Computed values

crystal & case & method & remark & result \\
\hline
hydroxylated m-HfO$_{2}$(-111) with 2.3 terminal OH, 2.3 bridging OH and 2.3 H$_{2}$O per nm² & - & HSE06 ΔSCF on r²SCAN+rVV10 geometries & its lab check passed, but had no case like this & O 1s core-level binding energy of an interior atom about 5 Å below the surface (relative to vacuum, calibrated against one experimental peak) 534.72 eV \\
wurtzite AlN with Ca on 16.7% of the cation sites and Ti on 16.7% of the cation sites & (0001) film at +1% biaxial strain, one quasi-random Al32Ca8Ti8N48 cell & DFT (PBEsol) & the same calculation in r2SCAN+rVV10 missed its lab check & thickness coupling coefficient kt² 12.1 % \\